gas-phase reaction GaH2Me → GaH + CH4
functional: ωB97M(2)//PBE0-D3(BJ)
remark: not checked against measurements
298 K reaction enthalpy: 48.2 kJ mol⁻¹

the gas-phase reaction Al(acac)(CH3)2 → Al(acac)(CH3) + CH3, acac: acetylacetonate
functional: CCSD(T)//PBE0-D3(BJ)
remark: not checked against measurements
ΔH_r(T = 298 K): 321.5 kJ mol⁻¹

gas-phase reaction V(OiPr)4 → VH(OiPr)3 + Me2CO
functional: r2SCAN-D4//PBE0-D3(BJ)
remark: not checked against measurements
298 K reaction enthalpy: 196.2 kJ mol⁻¹

homogeneous gas-phase protolytic reaction between HfF4 and HI producing HfF3I and HF
functional: r2SCAN-D4//ωB97X-D3(BJ)
remark: the same calculation in ωB97M-V missed its lab check on transition metals' reaction enthalpies
ΔH_r(T = 298 K): 41.5 kJ mol⁻¹

gas-phase reaction BiCl3 + H2O → BiCl2(OH) + HCl
functional: CCSD(T)//PBE0-D3(BJ)
remark: not checked against measurements
298 K reaction enthalpy: 54.7 kJ mol⁻¹

gas-phase reaction Pt(CH3)3Cp → Pt(CH3)Cp + C2H6
functional: r2SCAN-D4//PBE0-D3(BJ)
remark: not checked against measurements; a ground state's spin is unsure
ΔH_r(T = 298 K): 101.0 kJ mol⁻¹

gas-phase reaction AlH2(CH3O) → AlH(CH3O) + H
functional: CCSD(T)//PBE0-D3(BJ)
remark: not checked against measurements
ΔH_r(T = 298 K): 355.5 kJ mol⁻¹

gas-phase reaction Al(CH3CH(CH3)O)(CH3)2 + cyclo[CH2SiH2CH2SiH2] → Al(CH2SiH2CH2SiH2CH3)(CH3CH(CH3)O)(CH3), second reactant: a molecular model of a carbosilane ring of two Si; surface modeled: a low-k organosilicate
functional: r2SCAN-D4//ωB97X-D3(BJ)
remark: not checked against measurements; the new group bends back onto the metal, which a surface may not allow
ΔH_r(T = 298 K): -118.9 kJ mol⁻¹

gas-phase reaction SiH3N(C(CH3)(NCH(CH3)2))(CH(CH3)2) → CH3CH(CH3)NC(CH3)NC(CH3)CH3 + SiH4
functional: rev-vdW-DF2//PBE0-D3(BJ)
remark: not checked against measurements
ΔH_r(T = 298 K): 117.3 kJ mol⁻¹

the gas-phase silylation SiH2Cl2 + Si2H6 → SiH3SiH2Cl + SiH3Cl
functional: PW6B95-D3(BJ)//ωB97X-D3(BJ)
remark: not checked against measurements
ΔH_r(T = 298 K): 8.4 kJ mol⁻¹

gas-phase reaction SiF3(NEt2) → SiF3(NHEt) + C2H4
functional: r2SCAN-D4//PBE0-D3(BJ)
remark: not checked against measurements
298 K reaction enthalpy: 77.4 kJ mol⁻¹

gas-phase reaction N2H4 → NH2NH + H
functional: optB88-vdW//PBE0-D3(BJ)
remark: not checked against measurements
ΔH_r(T = 298 K): 326.0 kJ mol⁻¹

gas-phase reaction MoO2I → MoO2 + I
functional: optB88-vdW//PBE0-D3(BJ)
remark: not checked against measurements
ΔH_r(T = 298 K): 314.5 kJ mol⁻¹

the gas-phase reaction Ru(C2H5)Cp(CO) + Si(OH)(CH3)(OSiH3)2 → RuH(OSi(CH3)(OSiH3)2)(C2H5)Cp(CO), second reactant: a molecular model of a silanol beside a methyl; surface modeled: a low-k organosilicate
functional: r2SCAN-D4//ωB97X-D3(BJ)
remark: not checked against measurements; a species has a lower, rearranged form
ΔH_r(T = 298 K): 2.7 kJ mol⁻¹

gas-phase reaction RhI3 + SiH4 → RhHI2 + SiH3I
functional: r2SCAN-D4//PBE0-D3(BJ)
remark: not checked against measurements; a ground state's spin is unsure
298 K reaction enthalpy: -2.7 kJ mol⁻¹

the gas-phase ligand exchange HfCl4 + Al(N(CH3)2)3 → Hf(N(CH3)2)Cl3 + Al(N(CH3)2)2Cl
functional: r2SCAN-D4//ωB97X-D3(BJ)
remark: not checked against measurements
ΔH_r(T = 298 K): -18.4 kJ mol⁻¹

the gas-phase reaction BiH2(OiPr) → BiH + iPrOH
functional: r2SCAN-D4//PBE0-D3(BJ)
remark: not checked against measurements; spin-orbit coupling is treated only roughly
298 K reaction enthalpy: 3.1 kJ mol⁻¹

gas-phase reaction Al(C2H5)2F → Al(C2H5)F + C2H5
functional: rev-vdW-DF2//PBE0-D3(BJ)
remark: not checked against measurements
ΔH_r(T = 298 K): 296.1 kJ mol⁻¹

gas-phase abstraction WH2Cp2 + CH3 → WHCp2 + CH4
functional: ωB97M-V//ωB97X-D3(BJ)
remark: this method missed its lab check on transition metals' reaction enthalpies; strong spin-orbit coupling is left out
ΔH_r(T = 298 K): -136.0 kJ mol⁻¹
Gibbs free energy of reaction at 100 °C and 1 bar: -136.1 kJ mol⁻¹
Gibbs free energy of reaction at 200 °C and 1 bar: -135.6 kJ mol⁻¹
Gibbs free energy of reaction at 300 °C and 1 bar: -134.9 kJ mol⁻¹
Gibbs free energy of reaction at 400 °C and 1 bar: -133.9 kJ mol⁻¹

the gas-phase reaction GeBr4 + H2O → GeBr3(OH) + HBr
functional: r2SCAN-D4//PBE0-D3(BJ)
remark: not checked against measurements
298 K reaction enthalpy: 33.4 kJ mol⁻¹

the gas-phase reaction SiMe3(NEt2) → SiMe3(NHEt) + C2H4
functional: ωB97M(2)//PBE0-D3(BJ)
remark: not checked against measurements
298 K reaction enthalpy: 74.8 kJ mol⁻¹

the gas-phase reaction Ru(chd)(CO)2 + HOSiH2OSiH2OH → RuH(OSiH2OSiH2OH)(chd)(CO)2, second reactant: a molecular model of a pair of neighbouring silanols; surface modeled: silica; chd: 1,3-cyclohexadiene
functional: PBE0-D3(BJ)//ωB97X-D3(BJ)
remark: not checked against measurements; the new group bends back onto the metal, which a surface may not allow
ΔH_r(T = 298 K): -32.8 kJ mol⁻¹

the gas-phase reaction La(NEtMe)3 + H2O → La(NEtMe)2(OH) + HNEtMe
functional: PBE0-D3(BJ)
remark: not checked against measurements
298 K reaction enthalpy: -69.9 kJ mol⁻¹
entropy of reaction at 298 K and 1 bar: 47 J/(mol K)

gas-phase reaction SiH3N(C(CH3)(NCH(CH3)2))(CH(CH3)2) → SiH3N(C(CH3)(NCHCH3))(CH(CH3)2) + CH3
functional: CCSD(T)//PBE0-D3(BJ)
remark: not checked against measurements
ΔH_r(T = 298 K): 320.4 kJ mol⁻¹

metathesis reaction Ni(CH2CHCH2)2 + AlH3 → NiH(CH2CHCH2) + AlH2(CH2CHCH2) in the gas phase
functional: PBE0-D3(BJ)//ωB97X-D3(BJ)
remark: not checked against measurements
ΔH_r(T = 298 K): 112.2 kJ mol⁻¹

the gas-phase reaction CH3C(NH)NH2 → CH3CN + NH3
functional: CCSD(T)//PBE0-D3(BJ)
remark: not checked against measurements
ΔH_r(T = 298 K): 21.7 kJ mol⁻¹

the gas-phase reaction SiI3CH2CHCH2 → CH2CHCH2 + SiI3
functional: r2SCAN+rVV10//PBE0-D3(BJ)
remark: not checked against measurements
ΔH_r(T = 298 K): 247.6 kJ mol⁻¹

homogeneous gas-phase protolytic reaction between SiH3N(CH3)2 and N2H4 producing SiH3NHNH2 and HN(CH3)2
functional: r2SCAN-D4//ωB97X-D3(BJ)
ΔH_r(T = 298 K): 0.9 kJ mol⁻¹

gas-phase reaction Hf(CH3)2Cp2 + Si(O)(OSiH3)2 → Hf(OSi(OSiH3)2(cyclo[CHCHCHCHCH]))(CH3)2Cp, second reactant: a molecular model of a silanone, which is an Si=O; surface modeled: silica
functional: PBE0-D3(BJ)//ωB97X-D3(BJ)
remark: not checked against measurements
ΔH_r(T = 298 K): -241.4 kJ mol⁻¹

gas-phase reaction cyclo[CH2CHCHCH2CHCHCHCH] → cyclo[CHCHCHCHCHCHCHCH] + H2
functional: r2SCAN-D4//PBE0-D3(BJ)
remark: not checked against measurements
ΔH_r(T = 298 K): 93.1 kJ mol⁻¹

the gas-phase reaction Ru(acac)3 + H2O → Ru(OH)(acac)2 + Hacac, acac: acetylacetonato
functional: r2SCAN-D4//PBE0-D3(BJ)
remark: not checked against measurements
298 K reaction enthalpy: 142.9 kJ mol⁻¹

the gas-phase reaction CH3N(CH3)CH2C(CH3)O → CH3N(CH2)CH3 + CH3CO
functional: r2SCAN+rVV10//PBE0-D3(BJ)
remark: not checked against measurements
ΔH_r(T = 298 K): 284.2 kJ mol⁻¹